compound, space group, system, theory, remark, result
titanium trialuminide, I4/mmm, D022 structure, RPBE, not checked against measurements, Schottky formation energy per f.u. (isolated vacancies) 7.65 eV; formation energy of a well-separated antisite pair 2.45 eV; Al Frenkel pair formation energy for well-separated defects 4.24 eV; Ti Frenkel pair formation energy for well-separated defects 5.67 eV
AlRe2, I4/mmm, -, r2SCAN, not checked against measurements, Schottky formation energy per f.u. (isolated vacancies) 8.15 eV; formation energy of a well-separated antisite pair 2.77 eV; Re Frenkel pair formation energy for well-separated defects 10.84 eV; Al Frenkel pair formation energy for well-separated defects 10.40 eV